Calculated properties

| crystal | system | theory | remark | result |
|---|---|---|---|---|
| bare Ru(0001) surface | H2 adsorbed on a full inhibitor layer of benzaldehyde (bound by benzaldehyde → C7H5O* + ½ H2; 2.5 per nm²), surface cell area 1.57 nm², p = 10 Pa | transition-state theory on r2SCAN+rVV10 | this method missed its lab check on layers' densities and losses; includes a rearrangement of the surface | log10 of the equilibrium fractional coverage by the intact molecule, ignoring reactions (250 °C) -9.4 |
| amorphous HfO2 with 6.7 OH per nm² | H2O adsorbed on a full inhibitor layer of butyl(dimethylamino)dimethylsilane (bound by SiMe2(nBu)(NMe2) + H* → SiC6H15* + C2H7N; 2.5 per nm²), 1.19 nm² cell, gas at 10 Pa | transition-state theory on r2SCAN+rVV10 | this method missed its lab check on layers' densities and losses; one patch of a glass that a learned potential made | log10 of the equilibrium fractional coverage by the intact molecule, ignoring reactions (250 °C) -2.3 |
| bare W(110) surface | H2 adsorbed on a full inhibitor layer of butyl(dimethylamino)dimethylsilane (bound by SiMe2(nBu)(NMe2) → SiC8H20N* + ½ H2; 2.0 per nm²), 1.48 nm² supercell | transition-state theory on rev-vdW-DF2//r2SCAN+rVV10 | r2SCAN+rVV10 missed its lab check on layers' densities and losses | Arrhenius activation energy of molecular desorption (250 °C) 0.01 eV; log10 of the rate constant of molecular desorption in s⁻¹ (150 °C) 11.0; log10 of the rate constant of molecular desorption in s⁻¹ (250 °C) 11.1; log10 of the rate constant of molecular desorption in s⁻¹ (350 °C) 11.1; log10 of the rate constant of molecular desorption in s⁻¹ (450 °C) 11.0 |
| clean TiN(100) | reaction MoCl5 → MoCl4* + Cl* at a full inhibitor layer of phenol (bound by phenol → C6H5O* + ½ H2; 5.6 per nm²), less one molecule per cell,, 1.78 nm² supercell | r2SCAN+rVV10 | - | Bader charge of the reacting Ti atom at the transition state 1.75 e; Bader charge of the reacting N atom at the transition state -1.69 e; Bader charge of the reacting Mo atom at the transition state 1.41 e; Bader charge of the reacting Cl atom at the transition state -0.62 e |
| amorphous SiO2 surface with an OH density of 4.1 nm⁻² | reaction O-[C3H9Si]* + Si(NCO)4 → O-Si(NCO)3* + [C3H9Si]NCO at a full inhibitor layer of (dimethylamino)trimethylsilane (bound by SiMe3(NMe2) + H* → SiC3H9* + C2H7N; 2.8 per nm²), surface cell area 1.45 nm², p = 10 Pa | transition-state theory on r2SCAN+rVV10 | not checked against measurements; an unconfirmed saddle; one patch of a glass that a learned potential made; the slab has a lower form; with estimated vibrations | Arrhenius activation energy of the reaction from the adsorbed state (250 °C) 2.44 eV; log10 of the prefactor of the reaction from the adsorbed state in s⁻¹ (250 °C) 10.0; log10 of the rate constant of the reaction from the adsorbed state in s⁻¹ (250 °C) -13.5; log10 of the reverse rate constant in s⁻¹ (250 °C) -11.3; log10 of the reaction probability per collision (250 °C) -24.7 |
| bare Cu(111) surface | reaction Ru(tmm)(CO)3 → Ru(tmm)(CO)2* + CO* (Ru(tmm)(CO)3 = tricarbonyl(trimethylenemethane)ruthenium) at a full inhibitor layer of HCOOH (bound by HCOOH → CHO2* + ½ H2; 6.7 per nm²), 1.48 nm² supercell | optB88-vdW//r2SCAN+rVV10 | not checked against measurements; a lower path may exist; from a constrained structure, not a true saddle; the inhibitors move aside, over an unknown barrier | transition-state energy (relative to the separated reactants) 1.23 eV; activation barrier (from the adsorbed state) 1.85 eV; shift of the transition-state energy by the inhibitor (inhibited less uninhibited surface, each at its best site) 1.27 eV |
| amorphous Al2O3 surface with an OH density of 7.2 nm⁻² | reaction O-H* + Ru(acac)2(CO)2 → O-Ru(acac)(CO)2* + Hacac (Ru(acac)2(CO)2 = bis(acetylacetonato)dicarbonylruthenium), 2.22 nm² supercell | HSE06-D3(BJ)//r2SCAN+rVV10 | not checked against measurements; one patch of a glass that a learned potential made; the slab has a lower form | reaction energy (from the separated reactants to the adsorbed products) -0.64 eV; reaction energy (from the separated reactants to the separated products) 0.79 eV; desorption energy of the gaseous product 1.43 eV |
| bare Mo(110) surface | reaction [C4H9O3P]H* + MoF6 → [C4H9O3P]MoF5* + HF at a full inhibitor layer of butylphosphonic acid (bound by BuPO3H2 → PC4H10O3* + ½ H2; 5.9 per nm²), 1.54 nm² supercell | r2SCAN+rVV10 | not checked against measurements; from a constrained structure, not a true saddle; its electronic state is in doubt | transition-state energy (relative to the separated reactants) 2.80 eV |
| hydroxylated monoclinic ZrO2(-111), with 4.5 bridging OH per nm² | reaction Zr(NMe2)4 → Zr(NMe2)3* + NMe2* (Zr(NMe2)4 = tetrakis(dimethylamido)zirconium) at a full inhibitor layer of aniline (bound by aniline + OH* → C6H6N* + H2O; 2.3 per nm²), less one molecule per cell,, 1.33 nm² cell | r2SCAN+rVV10 | - | reacting Zr-O distance at the transition state 2.08 Å; reacting N-Zr distance at the transition state (shorter of two) 2.47 Å; reacting N-Zr distance at the transition state (longer of two) 2.75 Å |